Computed values

| crystal | functional | remark | thermochemical threshold at 0 K [eV] |
|---|---|---|---|
| the gas-phase dissociative electron attachment e⁻ + In(vinyl)3 → In(vinyl)2 + C2H3⁻ | PBE0-D3(BJ)//ωB97X-D3(BJ) | not checked against measurements | 2.45 |
| gas-phase electron-impact dissociative ionization Co(O₂CH) + e⁻ → O₂CH⁺ (rearranged) + Co + 2e⁻ | ωB97M-V//ωB97X-D3(BJ) | not checked against measurements | 11.64 |
| the gas-phase dissociative ionization e⁻ + In(CH2Ph)Cl2 → InCl2 + CH2Ph⁺ + 2 e⁻ | r2SCAN-D4//ωB97X-D3(BJ) | not checked against measurements | 9.22 |
| CFBr₂⁻ + I dissociation channel of electron attachment to an isolated CFBr₂I molecule | CCSD(T)//ωB97X-D3(BJ) | not checked against measurements | -0.53 |
| dissociative electron attachment to gas-phase CHClI₂ yielding H⁻ and CClI₂ | CCSD(T)//ωB97X-D3(BJ) | not checked against measurements | 3.16 |
| gas-phase dissociative ionization e⁻ + GeHMe2Cl → GeMe2Cl⁺ + H + 2 e⁻ | B2GP-PLYP-D3(BJ)//ωB97X-D3(BJ) | not checked against measurements | 10.36 |
| the gas-phase dissociative ionization e⁻ + TeEtCl → TeCl⁺ + C2H5 + 2 e⁻ | PBE0-D3(BJ)//ωB97X-D3(BJ) | not checked against measurements | 10.98 |
| dissociative electron attachment to gas-phase SiOCl(OH) yielding O⁻ and SiCl(OH) | ωB97M-V//ωB97X-D3(BJ) | not checked against measurements | 3.95 |